DFT results

Task: estimate the r²SCAN result for Cu2La5 (C2/c).
Answer: elongation of the equilibrium shape 1, flatness of the equilibrium shape 1.076, share of the equilibrium shape on its main form of face 16 %, mean surface energy of the equilibrium shape 0.85 J/m², formation energy of a 5 nm particle 0.129 eV per atom and sphericity of the equilibrium shape 0.96

Task: estimate the r2SCAN+rVV10 result for Y4BS3 (Cmmm).
Answer: elongation of the equilibrium shape 1.05, flatness of the equilibrium shape 1.008, share of the equilibrium shape on its main form of face 66 %, mean surface energy of the equilibrium shape 1.01 J/m², formation energy of a 5 nm particle -1.721 eV per atom and sphericity of the equilibrium shape 0.81

Q: What does r2SCAN+rVV10 give for InHg2AgTe4 (I-42m)?
A: The elongation of the equilibrium shape is 1, the flatness of the equilibrium shape is 1.316, the share of the equilibrium shape on its main form of face is 37 %, the mean surface energy of the equilibrium shape is 0.30 J/m², the formation energy of a 5 nm particle is -0.158 eV per atom and the sphericity of the equilibrium shape is 0.90.

Task: estimate the r2SCAN+rVV10 result for Sn2Sc2Sr2O (I4/mmm).
Answer: elongation of the equilibrium shape 1, flatness of the equilibrium shape 2.06, share of the equilibrium shape on its main form of face 46 %, mean surface energy of the equilibrium shape 0.81 J/m², formation energy of a 5 nm particle -1.393 eV per atom and sphericity of the equilibrium shape 0.84

Q: What does r2SCAN+rVV10 give for Al2MgLi3 (P21/m)?
A: The elongation of the equilibrium shape is 1.1, the flatness of the equilibrium shape is 1.06, the share of the equilibrium shape on its main form of face is 16 %, the mean surface energy of the equilibrium shape is 0.85 J/m², the formation energy of a 5 nm particle is 0.012 eV per atom and the sphericity of the equilibrium shape is 0.95.

Q: What does r2SCAN+rVV10 give for Sc2Rh3Sn (P-3m1)?
A: The elongation of the equilibrium shape is 1.06, the flatness of the equilibrium shape is 1, the mean surface energy of the equilibrium shape is 1.73 J/m², the formation energy of a 5 nm particle is -0.755 eV per atom and the sphericity of the equilibrium shape is 0.93.

Q: What does r²SCAN give for Ruddlesden–Popper Ru3Sr4O10 (Cmce)?
A: The elongation of the equilibrium shape is 1, the flatness of the equilibrium shape is 1.514, the share of the equilibrium shape on its main form of face is 45 %, the mean surface energy of the equilibrium shape is 1.00 J/m², the formation energy of a 5 nm particle is -2.068 eV per atom and the sphericity of the equilibrium shape is 0.85.

Q: What does r²SCAN give for Sr5O4 (I4/m)?
A: The elongation of the equilibrium shape is 1, the flatness of the equilibrium shape is 1.067, the share of the equilibrium shape on its main form of face is 60 %, the mean surface energy of the equilibrium shape is 0.43 J/m², the formation energy of a 5 nm particle is -2.480 eV per atom and the sphericity of the equilibrium shape is 0.82.

Q: What does r²SCAN give for Ru2DyP2 (I4/mmm)?
A: The elongation of the equilibrium shape is 1, the flatness of the equilibrium shape is 1.49, the share of the equilibrium shape on its main form of face is 30 %, the mean surface energy of the equilibrium shape is 1.61 J/m², the formation energy of a 5 nm particle is -0.948 eV per atom and the sphericity of the equilibrium shape is 0.93.

Q: What does r2SCAN+rVV10 give for ZnCd3Se4 (P-43m)?
A: The elongation of the equilibrium shape is 1, the flatness of the equilibrium shape is 1, the share of the equilibrium shape on its main form of face is 96 %, the mean surface energy of the equilibrium shape is 0.487 J/m², the formation energy of a 5 nm particle is -0.636 eV per atom and the sphericity of the equilibrium shape is 0.92.

Q: What does r²SCAN give for LaRu2AsN (Cmcm)?
A: The elongation of the equilibrium shape is 1.31, the flatness of the equilibrium shape is 1.02, the share of the equilibrium shape on its main form of face is 67 %, the mean surface energy of the equilibrium shape is 1.233 J/m², the formation energy of a 5 nm particle is -0.591 eV per atom and the sphericity of the equilibrium shape is 0.91.

Task: estimate the r2SCAN+D4 result for Bi3Sb (R3m).
Answer: elongation of the equilibrium shape 1

Task: estimate the r2SCAN+rVV10 result for Sc3P2 (Pnma).
Answer: elongation of the equilibrium shape 1.16, flatness of the equilibrium shape 1.02, share of the equilibrium shape on its main form of face 20 %, mean surface energy of the equilibrium shape 1.50 J/m², formation energy of a 5 nm particle -1.220 eV per atom and sphericity of the equilibrium shape 0.95

Q: What does r2SCAN+rVV10 give for Rb4TlSbCl12 (P4/mmm)?
A: The elongation of the equilibrium shape is 1, the flatness of the equilibrium shape is 1.02, the mean surface energy of the equilibrium shape is 0.16 J/m² and the formation energy of a 5 nm particle is -1.580 eV per atom.

Task: estimate the r2SCAN+rVV10 result for InZn3La (Cmme).
Answer: elongation of the equilibrium shape 1.12, flatness of the equilibrium shape 1.024, share of the equilibrium shape on its main form of face 28 %, mean surface energy of the equilibrium shape 1.23 J/m², formation energy of a 5 nm particle -0.241 eV per atom and sphericity of the equilibrium shape 0.94

Q: What does r²SCAN give for GaLiPo2 (I-42d)?
A: The elongation of the equilibrium shape is 1.09, the flatness of the equilibrium shape is 1, the share of the equilibrium shape on its main form of face is 46.9 %, the mean surface energy of the equilibrium shape is 0.28 J/m² and the sphericity of the equilibrium shape is 0.93.